Within PBEsol, SnMoNi6 in Pmm2 (superlattice with 1/1 periodicity) is found to have a mean distance from Sn to its 12 nearest neighbours of 2.590 Å.